trigonal Y$_2$CI$_2$ in P$\bar{3}$m1 by hybrid DFT (HSE06) -> computed band gap 1.15 eV
tetragonal strontium gold gallium germanide Sr$_2$AuGa$_3$Ge$_4$ in P$\bar{4}$m2 by DFT (r2SCAN) -> mean Bader charge (Sr) 1.43 e, mean Bader charge (Au) -0.86 e, mean Bader charge (Ga) 0.02 e, mean Bader charge (Ge) -0.51 e
monoclinic magnesium manganese chromium oxide MgMn$_3$CrO$_8$ in C2/m by r²SCAN+U shifted to the HSE06 gap -> computed onset above band gap 0.60 eV, onset of direct absorption at 10 per μm 4.23 eV, direct absorption at 589 nm 0.00 per μm, efficiency of an ideal solar cell 0.5 μm thick by direct absorption 9.3 %
Na3Tl(TeO3)2 in P-3 by DFT (r2SCAN) -> volume 17.3 Å³ per atom